First-principles data

The etch step (*Ge)GeCl3 → *GeCl + GeCl2(g) (GeCl2 leaving; once the site has reacted with 2 Cl2) on Ge(100)(2×1)-Cl, one Cl atop each dimer atom (simulation cell with a 1.28 nm² cross-section parallel to the surface) was studied in RPBE//r2SCAN+rVV10 (remark: r2SCAN+rVV10 missed its lab check on desorption; includes the strain of a crowded layer), where its reaction energy (to the separated products) equals -1.27 eV and its desorption energy of the gaseous product equals -0.56 eV.

CH2COH* dissociation to CHCOH* + H* at the (111) surface of nickel was studied in optB88-vdW//rev-vdW-DF2 (remark: not checked against measurements), where its reaction energy (each species adsorbed separately) equals -0.56 eV.

the elementary step Al(CH3)2ClI* → Al(CH3)ClI* + CH3* on Al-terminated γ-phase TiAl(110) was studied in optB88-vdW//rev-vdW-DF2 (remark: this method puts whole depositions too far uphill), where its reaction energy (each species adsorbed separately) equals -0.12 eV.

cleavage of chlorine from surface-bound SiCl3I, with SiCl2I and Cl both staying adsorbed, on tetragonal MoSi2(112) terminated by silicon was studied in optB88-vdW//rev-vdW-DF2 (remark: not checked against measurements), where its reaction energy (each species adsorbed separately) equals -1.52 eV.

the reaction Sc(cyclo[CCHCHCHCH])* → Sc* + cyclo[CCHCHCHCH]* on Al/Sc-terminated Al3Sc(111) precovered with 10.3 N per nm² (1.16 nm² cell) was studied in rev-vdW-DF2 (remark: this method puts whole depositions too far uphill; the surface itself rearranges; the layer rearranges into a higher form than its reference, and a lower one may exist; may include a further rebuilding of the surface), where its reaction energy (each species adsorbed separately) equals -0.15 eV.

CH3CCH* -> CH2CCH* + H* on PtSi(011) with Si termination, in the b < a < c setting was studied in r2SCAN+rVV10//rev-vdW-DF2 (remark: not checked against measurements), where its reaction energy (each species adsorbed separately) equals 0.28 eV.

The reaction O-H* + HfCl4 → O-HfCl3* + HCl at a full inhibitor layer of (dimethylamino)trimethylsilane (bound by SiMe3(NMe2) + H* → SiC3H9* + C2H7N; 2.5 per nm²) on amorphous Si2N2O with 1.7 NH2, 3.4 OH and 3.4 NH per nm² (1.18 nm² cell) was studied in optB88-vdW//r2SCAN+rVV10 (remark: not checked against measurements; its edge-sharing tetrahedra may be unusually reactive; one patch of a glass that a learned potential made; the slab has a lower form), where its reaction energy (from the separated reactants to the separated products) equals 1.06 eV.

Within optB88-vdW//r2SCAN+rVV10, the reaction O-H* + HfCp2Cl2 → O-Hf(C5H5)2Cl* + HCl (HfCp2Cl2 = dichlorobis(cyclopentadienyl)hafnium) at a full inhibitor layer of (dimethylamino)trimethylsilane (bound by SiMe3(NMe2) + H* → SiC3H9* + C2H7N; 2.5 per nm²), less one molecule per cell, on non-crystalline HfO2 with 6.7 surface OH groups per square nanometer (cell footprint 1.19 nm²) (remark: not checked against measurements; one patch of a glass that a learned potential made) is found to have a reaction energy (from the separated reactants to the separated products) of -0.12 eV.

Within RPBE//rev-vdW-DF2, the surface reaction [Cu(CH3C(O)CHC(CH2)O)(P(CH3)3)]_ad → [Cu(P(CH3)3)]_ad + [CH3C(O)CHC(CH2)O]_ad on the (111) facet of Cu (remark: this method puts whole depositions too far uphill) is found to have a reaction energy (each species adsorbed separately) of 0.32 eV.

the elementary step Ti(NH2)Cl2* → Ti(NH)Cl2* + H* at the N/Ti-terminated (100) surface of TiN was studied in RPBE//rev-vdW-DF2 (remark: this method puts whole depositions too far uphill), where its reaction energy (each species adsorbed separately) equals 0.34 eV.

Within rev-vdW-DF2, CH2NH2* dissociation to CHNH2* + H* at the (110) surface of molybdenum (remark: not checked against measurements) is found to have a reaction energy (each species adsorbed separately) of -0.35 eV.

The reaction OH* + MeSH → SMe* + H2O (MeSH = methanethiol) on amorphous SiO2 with 4.1 OH per nm² (1.45 nm² cell) was studied in r2SCAN+rVV10 (remark: not checked against measurements; one patch of a glass that a learned potential made; the reference surface relaxed to a lower form; the slab has a lower form), where its reaction energy (from the separated reactants to the adsorbed products) equals 0.32 eV, its reaction energy (from the separated reactants to the separated products) equals 0.76 eV and its desorption energy of the gaseous product equals 0.44 eV.

AlHCl2* dissociation to AlCl2* + H* at the (110) surface of tungsten was studied in rev-vdW-DF2 (remark: this method puts whole depositions too far uphill; a pose with a barely broken bond is lower), where its reaction energy (each species adsorbed separately) equals 0.12 eV.

Within rev-vdW-DF2//r2SCAN+rVV10, the etch step *Pt + *Br → PtBr(g) (the Pt is an adatom, and takes Br from the terrace) on Pt(111) with 0.9×10¹⁴ Br/cm² on its terrace (simulation cell with a 1.07 nm² cross-section parallel to the surface) (remark: not checked against measurements; another form of the site takes a further ligand with no barrier; its electronic state is in doubt; the open-shell product is less sure) is found to have a reaction energy (to the separated products) of 3.87 eV.

Within optB88-vdW//r2SCAN+rVV10, the reaction O-[C3H9Si]* + Ru(EtCp)2 → O-Ru(EtCp)* + [C3H9Si]EtCp (Ru(EtCp)2 = bis(ethylcyclopentadienyl)ruthenium) at a full inhibitor layer of (dimethylamino)trimethylsilane (bound by SiMe3(NMe2) + H* → SiC3H9* + C2H7N; 3.9 per nm²), less one molecule per cell, on non-crystalline Ta2O5 with 4.7 surface OH groups per square nanometer (cell footprint 1.27 nm²) (remark: not checked against measurements; one patch of a glass that a learned potential made; the slab has a lower form) is found to have a reaction energy (from the separated reactants to the adsorbed products) of 1.65 eV and a reaction energy (from the separated reactants to the separated products) of 2.77 eV.

Within RPBE//rev-vdW-DF2, the reaction Ir(Me-amd)(CO)2* → Ir(CO)2* + Me-amd* on Al/Ir-terminated IrAl(110) (Me-amd: N,N'-dimethylacetamidinate) (remark: this method puts whole depositions too far uphill) is found to have a reaction energy (each species adsorbed separately) of -0.66 eV.

Within optB88-vdW//rev-vdW-DF2, BO_ads → B_ads + O_ads on the (10-15) surface of ruthenium (remark: not checked against measurements) is found to have a reaction energy (each species adsorbed separately) of 0.54 eV.

Within optB88-vdW//rev-vdW-DF2, the reaction CH3CH2OH* + F* → CH3CH2O* + HF* on Rh(111) (remark: not checked against measurements) is found to have a reaction energy (each species adsorbed separately) of 0.01 eV.

the reaction cyclo[CCCHCHCHCH]* → CHCHCHCHCC* on Si-terminated tetragonal WSi2(112) was studied in r2SCAN+rVV10//rev-vdW-DF2 (remark: not checked against measurements; the surface itself rearranges), where its reaction energy (each species adsorbed separately) equals 0.67 eV.

Within rev-vdW-DF2, the elementary step CH3CHCHC* → CH2CHCHC* + H* at the Al/Ni-terminated (110) surface of NiAl (remark: not checked against measurements) is found to have a reaction energy (each species adsorbed separately) of 0.37 eV.

The reaction Cl* + H* → HCl(g) (recombinative desorption) at two bonded surface atoms (Si-Cl and Si-H) on otherwise hydrogen-terminated Si(110) surface (cell cross-section 1.25 nm² parallel to the surface) was studied in HSE06-D3(BJ)//r2SCAN+rVV10 with a ωB97M-V cluster correction (remark: not checked against measurements), where its reaction energy (to the separated products) equals 3.14 eV, its reaction energy (to the adsorbed products, before desorption) equals 2.81 eV and its desorption energy of the gaseous product equals 0.33 eV.

Within ωB97M-V//r2SCAN+rVV10, the reaction N-H* + HfCp(NMe2)3 → N-Hf(C5H5)(NMe2)2* + HNMe2 (HfCp(NMe2)3 = (cyclopentadienyl)tris(dimethylamido)hafnium) at a full inhibitor layer of methanesulfonic acid (bound by MeSO3H + NH2* → CH3SO3* + NH3; 3.4 per nm²), less one molecule per cell, on amorphous Si3N4 with 4.3 NH2 and 4.3 NH per nm² (1.16 nm² cell) (remark: not checked against measurements; a spectator ligand has slipped on or left its metal; its edge-sharing tetrahedra may be unusually reactive; one patch of a glass that a learned potential made; the slab has a lower form) is found to have a reaction energy (from the separated reactants to the adsorbed products) of 0.77 eV.

the reaction SiCl* → Cl* + Si* on Si-terminated TiSi(210) (axes b < c < a) was studied in r2SCAN+rVV10//rev-vdW-DF2 (remark: not checked against measurements), where its reaction energy (each species adsorbed separately) equals -0.33 eV.

Within r2SCAN+rVV10//rev-vdW-DF2, the reaction Mo(N(CH3)2)4* → Mo(N(CH3)2)3* + N(CH3)2* on Mo/N-terminated β-Mo2N(001) (remark: this method puts whole depositions too far uphill; may include the slab's own magnetism) is found to have a reaction energy (each species adsorbed separately) of -1.14 eV.